First-principles data

Compound & Space group & System & Theory & Remark & Result \\
\hline
cubic Laves phase YCo2 & Fd-3m & Hf_Y, 1/8 substitution & r²SCAN & - & ΔE_sub -0.28 eV \\
FeNi2GeO6 & R3 & Va_Ge^0, supercell size: 40 atoms & GGA-PBEsol & doubtful & DOS near EF (about ±0.4 eV) 0.569 states/eV per atom; spin polarisation in the vicinity of the Fermi level -10.36 %; total spin moment per cell 8.496 μ_B; largest atomic spin magnetic moment 3.674 μ_B \\
ZnGePAs & I212121 & B substituting for Ge, 1 in 8 & r²SCAN & - & lattice parameter a 5.463 Å; cell parameter along the b axis 5.505 Å; cell parameter along the c axis 10.89 Å; mean dopant–neighbour distance over the 4 closest atoms 2.089 Å; per-atom volume change ΔV/V0 -3.283 % \\
LaPTe & Pnma & - & GGA-PBEsol & - & Voigt–Reuss–Hill shear modulus 34.89 GPa; E_VRH 89.02 GPa; VRH Poisson's ratio 0.276; longitudinal acoustic velocity (polycrystalline average) 4.238 km s⁻¹; polycrystalline shear wave velocity 2.358 km s⁻¹; θD from the mean sound velocity 263.1 K \\
MgZn3Cd2S2Se4 & Cm & - & r²SCAN & - & V/N 24.1 Å3/atom \\
Y3Ge4 & Cmcm & - & SG4 & - & ΔEf -0.92 eV/atom \\
Na2CdBr4 & Cmmm & Pb substituting for Na, 1 in 8 & r2SCAN+rVV10 & - & calculated largest eigenvalue gap in the neighborhood of the Fermi level 3.388 eV; calculated gap between the highest occupied and lowest unoccupied levels 0.000 eV \\
ordered NbW0.5Mo1.5 & Cmmm & - & r2SCAN+SOC & - & DOS near EF (about ±0.4 eV) 0.520 states/eV per atom \\
Mg3BN3 & P4/mmm & Ge_B, 1/8 substitution & GGA-PBEsol & - & largest atomic spin magnetic moment 0.132 μ_B \\
W5Al & C2/m & - & SevenNet-0 (machine-learned potential) & - & Voigt–Reuss–Hill shear modulus 38.55 GPa; E_VRH 110.7 GPa; highest phonon frequency at q = 0 for the cell used in the calculation 304.1 cm^-1; VRH Poisson's ratio 0.436; longitudinal acoustic velocity (polycrystalline average) 4.554 km s⁻¹; polycrystalline shear wave velocity 1.534 km s⁻¹ \\
TiV2C & Cmcm & (010) surface, 4.3 Å film & r²SCAN & - & workfunction 3.96 eV \\
BaSr2In & P4mm & - & HISS+SOC & - & DOS near EF (about ±0.4 eV) 0.733 states/eV per atom \\
(100)-oriented In2BSb3 surface & I-4m2 & 8.5 Å thick & GGA-PBEsol & - & workfunction 4.34 eV \\
BaMg2Au & - & (001) slab, slab thickness of about 13 Å, indexed in the ordered cell, Mg atoms nearest the surface replaced with Li & HSEsol & - & calculated Eg 0.00 eV \\
MgTaPd6 & P4/mmm & In_Mg, 1/4 substitution & GGA-PBEsol & - & DOS near EF (about ±0.4 eV) 0.460 states/eV per atom \\
YLuSc2In2O & Cmcm & - & SevenNet-0 (machine-learned potential) & - & B0 73 GPa \\
HfRh6Sb & P4/mmm & C_i^0, supercell size: 32 atoms & r2SCAN-L & - & DOS near EF (about ±0.4 eV) 0.684 states/eV per atom \\
Zr2Sn & I4/mcm & neutral Sn vacancy, 24-atom cell, Zr-rich & r2SCAN+SOC & - & formation enthalpy 1.41 eV \\
(001)-oriented BaAuGa surface & P213 & 13.8 Å thick & r²SCAN & - & surface energy γ 0.77 J/m² \\
InGa6P7 & Imm2 & Va_Ga^0 (site 3 of 3), relative to the pure elements, supercell of 28 atoms & r2SCAN+D4 & doubtful: it includes the strain energy of another functional's geometry & formation enthalpy 4.87 eV \\
Hf2Ti2CN3 & P4/mmm & - & SCAN & - & DOS near EF (about ±0.4 eV) 0.355 states/eV per atom \\
(110)-oriented Sc5RuAl4 surface & P4/mmm & 7.0 Å thick & SevenNet-0 (machine-learned potential) & - & surface energy γ 1.24 J/m² \\
ZrRuAl & P31m & Va_Al^0, relative to the pure elements, supercell of 27 atoms & BEEF-vdW & doubtful: it includes the strain energy of another functional's geometry & formation enthalpy 2.59 eV \\
Ca2Pd3Sb & P63/mmc & In_Sb, 1/6 substitution & SOGGA & - & DOS near EF (about ±0.4 eV) 0.482 states/eV per atom \\
Nb3Mn5Co3Al & P3m1 & - & GGA-PBEsol & - & DOS near EF (about ±0.4 eV) 1.199 states/eV per atom \\
Mg3TiZn8 & P3m1 & Cd_Mg (next to 4 Mg and 12 Zn), 1/9 substitution & GGA-PBEsol & - & DOS near EF (about ±0.4 eV) 0.523 states/eV per atom \\
Ti2Al3 & I4/mmm & - & EAM (force field) & doubtful: it relaxed to a cell whose proportions differ from the given one's by over 8% & B0 113 GPa \\
(110)-oriented Pd2AuBi surface & Fm-3m & 7.0 Å thick & HSE & - & workfunction 4.60 eV \\
CsBH4 & - & (001) slab, approximately 14 Å thick, indexed in the unit cell of the ordered structure & r²SCAN & - & E_vac − E_VBM 6.70 eV \\
Ge2Si & C2 & (001) surface, 12.1 Å film, hydrogen-capped & HISS & - & E_vac − E_VBM 5.58 eV \\
(100)-oriented ordered AgIn0.5Ga0.5Te2 surface & I-42m & 9.4 Å thick & WC & - & E_vac − E_VBM 4.58 eV \\
Hf2VN3 & P-3m1 & - & GGA-PBEsol & doubtful & DOS near EF (about ±0.4 eV) 0.536 states/eV per atom \\